crystal, space group, system, method, remark, result
"Ge(111), with one H on each top Ge atom", -, "reaction Ge-H* + WF6 → Ge-WF5* + HF (ligand exchange on a hydrogen-ended surface), 1.25 nm² cell", transition-state theory on HSE06-D3(BJ)//r²SCAN+rVV10 with a ωB97M-V cluster correction, not checked against measurements; its electronic state is in doubt, "log10 k (s⁻¹) for barrier crossing from the adsorbed state, 100 °C -12.8; log10 k (s⁻¹) for barrier crossing from the adsorbed state, 200 °C -7.7; log10 k (s⁻¹) for barrier crossing from the adsorbed state, 300 °C -4.3; log10 k (s⁻¹) for barrier crossing from the adsorbed state, 400 °C -2.0"
SiC, "F-43m, cubic", "under (001)[100] shear, all other stress components relaxed", RPBE, -, shear stress (true) at 21% applied shear strain 43.4 GPa; shear stress (true) at 24.5% applied shear strain 48.2 GPa; shear stress (true) at 28% applied shear strain 52.0 GPa; shear stress (true) at 31.5% applied shear strain 55.5 GPa; shear stress (true) at 35% applied shear strain 58.6 GPa; shear stress (true) at 35.9% applied shear strain 59.4 GPa
diamond cubic Si, "Fd-3m, cubic", "substitutional Au neighboring an interstitial Na atom, charge +1, spin 1/2, about Cs symmetry, nucleus: Si with 3 Si at 2.28 to 2.47 Å, 1 Au at 2.49 Å and 1 Na at 2.57 Å, 3.84 Å from the atom with the most spin", PBEsol on HSE06 geometries, the ground state is unsure, site spin magnetisation (Voronoi-cell integration) 0.011 electrons
"amorphous mixed oxide of indium, gallium and zinc in the atomic proportions 2:2:1", -, "O atom (neighbours Ga at 1.89 Å (which has 4 O), In at 2.13 Å (5 O), In at 2.27 Å (5 O), In at 2.32 Å (5 O)), quenched sample no. 7, free of defects, convolved with a 1 eV broadening function, energies calibrated on the observed peak of ZnO", r²SCAN with a full core hole, not checked against measurements; a learned potential made the glass, absolute height of the 1st of 3 peaks in the oxygen K-edge absorption spectrum 1.26 Mb; maximum cross-section σ_max of O K-edge absorption peak 2 of 3 0.68 Mb; O K-edge XANES intensity at the top of peak 3 of 3 (as a cross section) 0.67 Mb
Ir(CH2CHCH2)(CO)3 on O/Ir(111) at an O precoverage of 7.4 atoms/nm², -, 1.61 nm² surface supercell, optB88-vdW//rev-vdW-DF2, the same calculation in rev-vdW-DF2 missed its lab check on clean surfaces; a ligand is bound by another atom than usual; an adsorbed state may be short-lived; a bond is so stretched that an adsorbate may be little more than its pieces; it may split as it lands, ΔΔE_ads vs. clean surface (positive = weaker binding) 1.34 eV
"O/Mo(110) (2×1), 0.5 ML in threefold hollow sites", -, "band of the symmetric N-C stretch of CH3 bonded to N (one mode per cell) at the reacting site after the step SiMe3(NMe2) → SiMe3* + NMe2*, 1.1 nm² supercell", GGA-PBEsol, the product may have lower forms, mean bond distance of the stretching bonds 1.461 Å
clean rutile GeO2(110), -, "ordered monolayer of the sulfonic acid C12H26O3S (R-SO3H → RSO3* + H*, R = dodecyl, H* on a surface anion), molecules packed at 2.8 per nm², 1 to a cell", r²SCAN+rVV10 on rev-vdW-DF2 geometries, this kind of calculation missed its lab check; sensitive to the slab's thickness; such changes were mostly too negative, "work function shift ΔΦ on coating (vacuum-level step, excluding band bending) -2.19 eV"
bare Ta(110) surface, -, "surface Ta atom (bonded to H and 10 Ta, and to B of the adsorbate; level with the adsorbate-free surface's top heavy atom; one of 2 alike) beside reacted B2H6 (split into 2 × BH2 (on Ta) and 2 × H (on Ta)), coverage 0.81 × 10¹⁴ cm⁻²", r²SCAN ΔSCF on r²SCAN+rVV10 geometries, "its lab check passed, but had no case like this; other products may be lower", "Ta 4f7/2 binding energy (referenced to the Fermi level, calibrated to one measured line) 21.89 eV; tantalum 4f7/2 core-electron binding energy shift (ΔCEBE) from the same level in the substrate 0.32 eV; initial-state part of BE(Ta 4f7/2) − BE(substrate Ta 4f7/2) 0.35 eV; Ta 4f7/2 final-state shift vs. the substrate line -0.03 eV"
the reaction AlH2(iPr-amd)* → AlH(iPr-amd)* + H* on Al-terminated NiAl(100), -, "iPr-amd: N,N'-diisopropylacetamidinate", optB88-vdW//rev-vdW-DF2, "the same calculation in rev-vdW-DF2 missed its lab check; the barrier may be far too high, as the path may not begin at the reactant's lowest pose", "E_TS − E_IS, with the adsorbed reactant as initial state 0.57 eV; E_a,app (from the gas-phase reactant) -2.59 eV"
*AlH(CH3)2 decomposition to *AlH(CH3) + *CH3 over the Al-terminated (110) facet of Al3Ti already covered by 10.0 Cl adatoms per nm², -, 1.4 nm² surface supercell, harmonic transition-state theory on r²SCAN+rVV10//rev-vdW-DF2, "the same calculation in rev-vdW-DF2 missed its lab check on clean surfaces' barriers; the layer has a lower arrangement that the search missed; the surface itself rearranges; may include a further rebuilding of the surface; any barrier to entering the layer is left out; only an estimate, as no saddle converged", "log10 of the reactive sticking coefficient at 300 °C, neglecting site blocking by the layer -4.8"
overall reaction Ti(C6H6)2 (g) + 2SiH4 (g) → TiSi2 (s) + C6H6 (g) + 3C2H2 (g) + 4H2 (g), -, -, r²SCAN+rVV10//rev-vdW-DF2, "this method missed its lab check, putting depositions too far uphill", ΔE_rxn (electronic) 5.65 eV; reaction free energy at 200 °C with each gas at 1 bar 1.96 eV; reaction free energy at 300 °C with each gas at 1 bar 1.26 eV; reaction free energy at 400 °C with each gas at 1 bar 0.56 eV
reactant complex of the gas-phase ligand exchange SiH(N(CH3)2)3 + BH3 → SiH2(N(CH3)2)2 + BH2N(CH3)2, -, singlet state, PW6B95-D3(BJ)//ωB97X-D3(BJ), not checked against measurements, ΔH(298 K) relative to separated reactants -127.5 kJ/mol
HfO2, Pca21, "La on Hf's site next to Y on Hf's site, charge -1, spin 1/2, about C1 symmetry, nucleus: Y with 7 O at 2.14 to 2.40 Å, part of the defect, 2.23 Å from the atom with the most spin", PBEsol on HSE06 geometries, this charge is never the stable one; the electron may be partly the host's own, site spin magnetisation (Voronoi-cell integration) -0.003 electrons
Al3Sc, Pm-3m, "Sb migration by the vacancy mechanism, on Al's site, paired with a vacancy of Al, rich limits set by the pure elements or spontaneous vacancies, ignoring other compounds", PBEsol on r²SCAN geometries, the same calculation in r2SCAN missed its lab check; diffusion in real samples may be far faster, "activation energy of diffusion with equilibrium vacancies, Al-rich 2.25 eV; activation energy of diffusion with equilibrium vacancies, Sc-rich 1.62 eV"
Ta_Ir at the Σ5 (310)[001] STGB of CsCl-type IrAl, -, Γ = 1/0.85 atoms/nm², r²SCAN, not checked against measurements, "ΔW_sep per solute atom (Rice-Wang), solute at the most stable site of either fracture surface, negative for embrittlement 0.20 eV; W_sep(segregated) − W_sep(clean), solute at the lowest-energy site on either fracture surface 0.04 J/m2; ΔE_seg,surf vs substitutional site in bulk IrAl, most stable site on either fracture surface, negative if bound -1.85 eV"
α-cristobalite SiO2(101) slab bearing 4.9 fluorine atoms per square nanometer, -, "one impact of a neutral 50 eV Ar atom, polar angle 0°, aim 0.1 Å from highest Si, trajectory clearing F at 1.3 Å above the top by 0.72 Å and Si at 0.1 Å below the top by 0.10 Å, T_slab = 0 K, depth origin at the host's highest atom, positive downward", r²SCAN molecular dynamics, "one trajectory, not a mean", potential energy gain after 209.9 fs 20.07 eV